DFT results

* Hf₃TiO₈ [I4̄2m]: DFT-PBEsol m_h* (harmonic average over directions) 1.540 m_e
* rock-salt CsBr [Fm-3m]: revPBE (remark: doubtful) m_h* (harmonic average over directions) 1.764 m_e
* InGaAlP3 [P3m1]: DFT-r2SCAN m_h* (harmonic average over directions) 0.283 m_e
* Zn₈S₅Se₃ [P3m1], [11̄00] axis strained uniaxially by +2%: DFT-PBEsol m_h* (harmonic average over directions) 0.387 m_e, energy relative to the unstrained structure 2.070 meV/atom, uniaxial stress (tension positive) 1.753 GPa
* AlIn₂Ga₃N₆ [Cm], [100] axis strained uniaxially by +0.5%: WC m_h* (harmonic average over directions) 0.327 m_e
* In₃GaP₄ [Pmm2], +3% biaxial strain in (001), no Poisson relaxation: DFT-PBEsol m_h* (harmonic average over directions) 0.089 m_e, energy relative to the unstrained structure 19.27 meV/atom, avg. in-plane stress (+ = tension) 4.079 GPa
* willemite-II silicon nitride, (111) biaxial strain, ε = +2.4%: DFT-PBEsol (remark: doubtful) m_h* (harmonic average over directions) 1.201 m_e
* YSc₄GaN₆ [Cm], +1% biaxial strain in (100), no Poisson relaxation: DFT-PBEsol m_h* (harmonic average over directions) 0.375 m_e, energy relative to the unstrained structure 3.211 meV/atom, avg. in-plane stress (+ = tension) 4.616 GPa
* Al₃PAsSb [Cm]: DFT-PBE m_h* (harmonic average over directions) 0.234 m_e
* Zn₃VN₃ [P6₃/mmc]: DFT-PBEsol m_h* (harmonic average over directions) 0.150 m_e
* Sn3ZrSe8 [P-3m1]: PBE+D3(BJ) (remark: doubtful: the gap is so narrow that the bands may be inverted) m_h* (harmonic average over directions) 0.460 m_e
* BaSrTi₂O₆ (BST50) [P4/mmm], +3.6% biaxial strain in (110), no Poisson relaxation: DFT (LDA) (remark: doubtful) m_h* (harmonic average over directions) 1.186 m_e